Computed values

[DFT (r2SCAN)] orthorhombic CaCu₂In in Pmma, no. 51: hyperbolic window width ΔE = 0.00 eV, C* (CIE L*C*h) = 8, L* value = 84.3, a* (redness/greenness) = 0.00, CIE 1976 colour parameter b* = 8, lowest plasma energy Ep over electric-field directions = 4.82 eV
[DFT (r2SCAN)] hexagonal Ti₃SiN₂ in P6₃/mmc, no. 194: hyperbolic window width ΔE = 0.00 eV, C* (CIE L*C*h) = 9, L* value = 83, a* (redness/greenness) = 1, CIE 1976 colour parameter b* = 9, lowest plasma energy Ep over electric-field directions = 3.05 eV
[DFT (r2SCAN)] monoclinic Ti₆CSe₂ in C2/m, no. 12: hyperbolic window width ΔE = 0.00 eV, C* (CIE L*C*h) = 3, L* value = 76.8, a* (redness/greenness) = 1, CIE 1976 colour parameter b* = 3, lowest plasma energy Ep over electric-field directions = 2.45 eV
[r²SCAN+rVV10] hexagonal Y₁₀In₃Bi₃ in P6̄2m, no. 189: hyperbolic window width ΔE = 0.00 eV, C* (CIE L*C*h) = 4, L* value = 74, a* (redness/greenness) = 1, CIE 1976 colour parameter b* = 4, lowest plasma energy Ep over electric-field directions = 1.16 eV
[DFT (r2SCAN)] Mn4FeGe3 in P-31m: hyperbolic window width ΔE = 0.00 eV, C* (CIE L*C*h) = 4, L* value = 78, a* (redness/greenness) = 1, CIE 1976 colour parameter b* = 4, lowest plasma energy Ep over electric-field directions = 2.74 eV
[DFT (r2SCAN)] tetragonal La₂CuBi₄ in P4̄m2, no. 115: hyperbolic window width ΔE = 0.21 eV, C* (CIE L*C*h) = 2, L* value = 70.7, a* (redness/greenness) = 0.00, CIE 1976 colour parameter b* = -2, lowest plasma energy Ep over electric-field directions = 1.82 eV
[r²SCAN+rVV10] WC-type ZrTe: hyperbolic window width ΔE = 0.00 eV, C* (CIE L*C*h) = 2, L* value = 71.5, a* (redness/greenness) = -1, CIE 1976 colour parameter b* = 2, fraction of incident solar radiation absorbed by a flat surface = 53 %
[DFT (r2SCAN)] cubic ordered W₀.₈₇₅Mo₀.₁₂₅ in Im3̄m, no. 229: hyperbolic window width ΔE = 0.00 eV, C* (CIE L*C*h) = 3, L* value = 79.4, a* (redness/greenness) = -2, CIE 1976 colour parameter b* = 3, lowest plasma energy Ep over electric-field directions = 7.44 eV
[DFT (r2SCAN)] hexagonal Zr₅Sn₃Se in P6₃/mcm, no. 193: hyperbolic window width ΔE = 0.00 eV, C* (CIE L*C*h) = 4, L* value = 73.3, a* (redness/greenness) = 4, CIE 1976 colour parameter b* = 1, lowest plasma energy Ep over electric-field directions = 1.98 eV
[DFT (r2SCAN)] tetragonal NiCuAl in P4mm, no. 99: hyperbolic window width ΔE = 0.00 eV, C* (CIE L*C*h) = 12, L* value = 79.3, a* (redness/greenness) = 3, CIE 1976 colour parameter b* = 11, lowest plasma energy Ep over electric-field directions = 6.07 eV
[DFT (r2SCAN)] D8m Mo₅Si₃: hyperbolic window width ΔE = 0.00 eV, C* (CIE L*C*h) = 4, L* value = 78, a* (redness/greenness) = 2, CIE 1976 colour parameter b* = -3, lowest plasma energy Ep over electric-field directions = 3.27 eV
[DFT (r2SCAN)] tetragonal TaWSi₄ in P4/mmm, no. 123: hyperbolic window width ΔE = 0.00 eV, C* (CIE L*C*h) = 5, L* value = 74.4, a* (redness/greenness) = -4, CIE 1976 colour parameter b* = -3, lowest plasma energy Ep over electric-field directions = 2.47 eV
[r²SCAN+rVV10] cubic YTh₃ in Pm3̄m, no. 221: hyperbolic window width ΔE = 0.00 eV, C* (CIE L*C*h) = 4, L* value = 89, a* (redness/greenness) = -4, CIE 1976 colour parameter b* = -1, lowest plasma energy Ep over electric-field directions = 4.97 eV
[DFT (r2SCAN)] cubic Pt₇Sb in Fm3̄m, no. 225: hyperbolic window width ΔE = 0.00 eV, C* (CIE L*C*h) = 6, L* value = 83, a* (redness/greenness) = -4, CIE 1976 colour parameter b* = 4, lowest plasma energy Ep over electric-field directions = 3.75 eV
[DFT (r2SCAN)] MoSi2-type FeAl₂ in I4/mmm, no. 139: hyperbolic window width ΔE = 0.00 eV, C* (CIE L*C*h) = 2, L* value = 78, a* (redness/greenness) = 1, CIE 1976 colour parameter b* = -1, fraction of incident solar radiation absorbed by a flat surface = 49 %
[DFT (r2SCAN)] orthorhombic ScPdSi in Pnma, no. 62: hyperbolic window width ΔE = 0.00 eV, C* (CIE L*C*h) = 4, L* value = 75, a* (redness/greenness) = 1, CIE 1976 colour parameter b* = 4, lowest plasma energy Ep over electric-field directions = 2.42 eV